Calculated properties

Crystal & Space group & System & Functional & Calculated widest DOS gap near the Fermi level EF [eV] & Calculated occupied-unoccupied gap [eV] \\
\hline
tetragonal cadmium indate (CdIn₂O₄) & I4₁/amd, No. 141 & Tl dopant on a Cd site, substitution level 1/4 & DD-r²SCANH & 1.575 & 0.000 \\